Simulation summary

With scalar-relativistic Hartree-Fock, we obtain for an isolated neutral Ne–K atom pair (b = 0 trajectory on the lowest electronic state found, as a function of relative translational energy) (remark: not checked against measurements) a turning-point distance for a collision energy of 1 eV of 2.066 Å, a turning-point distance for a collision energy of 3 eV of 1.780 Å, a turning-point distance for a collision energy of 10 eV of 1.473 Å, a turning-point distance for a collision energy of 30 eV of 1.164 Å, a turning-point distance for a collision energy of 100 eV of 0.816 Å and a turning-point distance for a collision energy of 300 eV of 0.594 Å. Calculations on a Zn atom (neighbours O at 1.97, 1.98, 1.98 and 2.01 Å; H at 1.72 Å; nearest metal Zn at 2.80 Å; 1.72 Å from the defect) at interstitial H (charge 0; as H on metal; nearest metals Zn at 1.7 Å, In at 2.3 Å, Zn at 2.4 Å, Zn at 2.6 Å and In at 3.2 Å) in amorphous In-Zn oxide (In:Zn = 2:1) with LAK on r2SCAN geometries (remark: a learned potential made the glass; the structure isn't a minimum in HSE06; this form is never the stable one in HSE06) yield an integrated s spin density within the atom's PAW sphere of -0.015 electrons, a p-orbital spin population in the atom's PAW sphere of -0.012 electrons and a d-projected spin population within the atomic PAW sphere of 0.113 electrons. With HSE06 hybrid DFT, we obtain for an O vacancy near the interface of amorphous SiO2 on amorphous InGaZnO4 (model 2) (5.2 Å into the amorphous InGaZnO4 from interface 1, at a site bonded to 1 Ga + 1 In + 2 Zn) (remark: one site in one model) a M_tot (spin) for charge state +2 of 0.00 μ_B and a minimum cross-vacancy Ga-Zn distance, q = +2 of 3.48 Å. Calculations on the reaction IrF6(g) + 3 chd(g) → Ir(s) + 3 C6H6(g) + 6 HF(g) (chd: 1,3-cyclohexadiene) with ωB97M(2) with measured sublimation enthalpies (remark: the same calculation in ωB97M-V missed its lab check) yield a reaction enthalpy at 298 K of -7.82 eV.